Calculated properties

| Formula | Space group | Case | Method | E_form [eV/atom] |
|---|---|---|---|---|
| tetragonal MgTe2O5 | #133 | - | r²SCAN | -1.6 |
| orthorhombic Rb2Cs4C32Te9 | #25 | - | r2SCAN+rVV10 | -0.2 |
| hexagonal Nb7Sr3O14 | #174 | ISPIN = 1 | r²SCAN | -2.9 |
| orthorhombic ordered Rb0.5K0.5LaS2 | #62 | - | r2SCAN+rVV10 | -2.2 |